First-principles data

orthorhombic RuPt2Ni3Si3 [No. 38] by RPBE (remark: doubtful: it includes the strain energy of another functional's geometry) -> formation enthalpy -0.50 eV atom⁻¹
tetragonal AsCoO3 [No. 99], at p = 5 GPa by PBE+rVV10L+U -> atomic volume 10.1 Å³/atom